First-principles data

RbKBr2 in P4/mmm was studied in GGA-PBE, where its energy of mixing from KBr and RbBr in the Fm-3m structure equals 7.417 meV/atom.